DFT results

[r2SCAN] cubic BAs in F-43m, O at the As position, charge -1, 2 unpaired electrons, O relaxed off the site: O off-centering distance d_off = 0.75 Å
[r2SCAN] GaAs, O at the As position, charge -1, O relaxed off the site: O off-centering distance d_off = 0.80 Å